Calculated properties

| Compound | Symmetry | Method | Remark | Enthalpy of formation [eV per atom] |
|---|---|---|---|---|
| Cu$_2$TlGaS$_4$ | I$\bar{4}$ | SCAN | doubtful: it includes the strain energy of another functional's geometry | -0.5 |
| MgZnGa | I4mm | MACE-MPA-0 (machine-learned potential) | - | -0.1 |
| layered hexagonal MgMoN$_2$ | - | r2SCAN | - | -1.1 |
| La4PSbBi2 | P2/m | optB88-vdW | doubtful: it includes the strain energy of another functional's geometry | -1.3 |
| YScV$_2$O$_8$ | I$\bar{4}$ | PBEsol | - | -3.0 |
| TaWMo2N4 | P-3m1 | PBEsol | - | -0.7 |
| Hf$_2$NbVN$_2$ | Pm | revTPSS | doubtful: it includes the strain energy of another functional's geometry | -1.1 |
| Cs$_2$TiCl$_4$Br$_2$ | C2/m | PBEsol | - | -1.8 |
| BaCaBeN$_2$ | Cmcm | LAK | - | -0.9 |
| CsRbScInO$_4$ | P2/m | r2SCAN | - | -2.3 |
| SrCr$_2$Sb$_2$ | P$\bar{3}$m1 | PBEsol | - | 0.0 |
| L21 MnFe$_2$Si | - | RPA@PBEsol | doubtful: it includes the strain energy of another functional's geometry | -0.2 |